Simulation summary

formula  system  method  min. d(Zr–C), adsorbate Zr to surface C [Å]
ZrCl₄ adsorbed on the clean TaC(100) surface  coverage 0.78 per nm², intact  rev-vdW-DF2  2.12